Simulation summary

When PtFe4Ni3 (C2, #5) (+4.5% uniaxial strain parallel to [100]) is calculated with DFT (PBEsol), the volume is 11.7 A^3/atom.

When K6AsBi (P-6m2) (-0.5% biaxial strain in the (10-10) plane) is calculated with HSE06 hybrid DFT, the volume is 41.4 A^3/atom.